Calculated properties

When thermal Rh ALD (Rh(acac)(cod) + H₂O) on Rh(111) (doses: 10 Pa for 2 s then 100 Pa for 10 s, with 5 s purges, acac: acetylacetonate, cod: 1,5-cyclooctadiene) is calculated with a mean-field microkinetic model on optB88-vdW//rev-vdW-DF2 (worse than guessing on published processes) (remark: this model missed its lab check; the model has no sink for the precursor's carbon, so any that stays limits growth; near this end, the cycles swing, perhaps falsely, and their mean is taken), the T_low of the atomic layer deposition window, scanned from 50 to 400 °C is 375 °C.
We ran a mean-field microkinetic model on r2SCAN+rVV10//rev-vdW-DF2 (worse than guessing on published processes) on thermal ALD of Ru on Ru(0001) from Ru(CH2CHCH2)2(cod), then O2, then H2 (doses: 10 Pa for 2 s then 100 Pa for 10 s then 100 Pa for 10 s, with 5 s purges, cod: 1,5-cyclooctadiene) (remark: this model missed its lab check; the model has no sink for the precursor's carbon, so any that stays limits growth) and found that its T_low of the atomic layer deposition window, scanned from 50 to 400 °C is 200 °C.